Ti3Fe8Al (No. 156); r2SCAN + SOC; magnetic anisotropy constant: 0.048 MJ/m³; magnetic anisotropy energy: 0.0059 meV per magnetic atom
AgBi2IrO6 (No. 146); r²SCAN; field gradient Vzz (Ir): 5.32 ×10²¹ V/m²; field gradient's asymmetry (Ir): 0.00; quadrupole coupling size (Ir): 105 MHz; highest NQR line (Ir): 52.4 MHz
Ag2HgGeTe4 (No. 82); GW (G0W0@HSE06); theoretical band gap: 0.76 eV
La12SnSi5 (No. 71); r²SCAN; field gradient Vzz (Sn): 10.4 ×10²¹ V/m²; field gradient's asymmetry (Sn): 0.24
Pd5Au2Zn (No. 139), 197Au Mössbauer spectroscopy; r²SCAN; quadrupole splitting (Au): 0.97 mm/s; field gradient Vzz (Au): 8.89 ×10²¹ V/m²; field gradient's asymmetry (Au): 0.43
Hf3O3N2 (No. 8), sulfur incorporated on the nitrogen sublattice (S_N), position 2a, x/a = 0.62, y/b = 0, z/c = 0.69; r2SCAN with HSE06 band edges; transition level below conduction band (+1/-2): 0.63 eV
Ba2AlGe (P21/m); r²SCAN; volume: 35.4 Å³/atom
Ag2GaAlO4 (P-3m1), Mg on Ga's site, in equilibrium with the phases into which the crystal would decompose; r2SCAN with HSE06 band edges (remark: further charges may be stable); formation energy with Fermi level in mid gap: 0.97 eV
CaTe2O5 (P21/c), C on O's site, site 4e at 0.48 0.61 0.09, in the growth that favours it most; r2SCAN with HSE06 band edges (remark: further charges may be stable); formation energy with Fermi level at valence band top (charge +3): -1.27 eV; formation energy with Fermi level at valence band top (charge +2): 0.18 eV
KSn2VF8 (No. 2); r2SCAN + SOC; magnetic anisotropy constant: 0.031 MJ/m³; magnetic anisotropy energy: 0.036 meV per magnetic atom
Fe4Ni5 (No. 139); r2SCAN + SOC; magnetic anisotropy constant: 0.60 MJ/m³; magnetic anisotropy energy: 0.042 meV per magnetic atom; magnetic anisotropy field: 0.83 T; magnetic hardness parameter: 0.48; bound on the energy product: 652 kJ/m³
Sc4Co2Pd (No. 166); r2SCAN + SOC; orbital moments (spins along a, Co): 0.038 μB; orbital moments (spins along [0.50 1 0.20], Co): 0.038 μB
Pd3Ag2Au (No. 11); r²SCAN; field gradient Vzz (Au): -3.95 ×10²¹ V/m²; field gradient's asymmetry (Au): 0.41; quadrupole coupling size (Au): 52.3 MHz; highest NQR line (Au): 26.9 MHz
TaIrPd (No. 63), 193Ir Mössbauer spectroscopy; r²SCAN; quadrupole splitting (Ir): 2.26 mm/s; field gradient Vzz (Ir): 12.8 ×10²¹ V/m²; field gradient's asymmetry (Ir): 0.98
FeCoAl2 (No. 139); r2SCAN + SOC; orbital moments (spins along c, Fe): 0.038 μB; orbital moments (spins along c, Co): 0.025 μB; orbital moments (spins along a, Fe): 0.044 μB
BaCrS2 (No. 129); r2SCAN + SOC; orbital moments (spins along a, Cr): -0.011 μB